DFT results

Ga on Si's site near the interface of SiO2 on the polar faces of Al0.25Ga0.75N (5.8 Å into the amorphous SiO2 from interface 2, the N face, (000-1), of Al0.25Ga0.75N against SiO2, at a site bonded to 4 O) was studied in HISS (remark: one site in one model; a metastable level in HSE06; includes a wider rearrangement of the stack; involves a charge at which the stack's own anions bond to each other; not converged with the cell's size; the same calculation in HSE06 missed its lab check), where its transition level above valence band of Al0.25Ga0.75N (+2/0) equals 1.11 eV.
Within TASK, near-interface Al vacancy in Al$_{2}$O$_{3}$/Al$_{0.25}$Ga$_{0.75}$N(0001) (4.1 Å into the Al0.25Ga0.75N from interface 2, the N face, (000-1), of Al0.25Ga0.75N against Al2O3, at a site bonded to 4 N) (remark: one site in one model; a metastable level in HSE06; the defect moves or rebonds away from this site; a broken-symmetry spin state; the same calculation in HSE06 missed its lab check) is found to have a transition level above valence band of Al0.25Ga0.75N (+2/+1) of 0.03 eV.
Within HISS, a Si dangling bond (backed by three N) with the Si replaced by Sb, near the interface of Si$_{3}$N$_{4}$ on the polar faces of Al$_{0.25}$Ga$_{0.75}$N (5.1 Å into the amorphous Si3N4 from interface 2, the N face, (000-1), of Al0.25Ga0.75N against Si3N4) (remark: one site in one model; a metastable level in HSE06; involves a charge at which the stack's own anions bond to each other; the same calculation in HSE06 missed its lab check) is found to have a transition level above valence band of Al0.25Ga0.75N (+2/+1) of 1.71 eV.